First-principles data

Cd6S3Te2Se in P31m; Stillinger-Weber (force field); Hill shear modulus 29.37 GPa; isotropic Young's modulus in the Voigt–Reuss–Hill (VRH) scheme 74.20 GPa; max. Γ phonon freq. (computed cell) 352.6 cm-1; formation energy referenced to the P3m1 phases of Cd2SSe and Cd2STe -0.218 meV atom⁻¹; Poisson's ratio from the Hill-averaged bulk and shear moduli 0.263; speed of sound (longitudinal, polycrystalline) 4.099 km s⁻¹